First-principles data

ordered Cd0.5Hg0.5Te (#160), Au substituting for Hg (Au(Hg)), substituted fraction x = 1/7 by DFT (PBE) => lattice constant a 4.669 Å, lattice constant c 22.95 Å, mean distance from the doped site to its 4 nearest neighbours 2.747 Å, change in volume per atom -1.369 %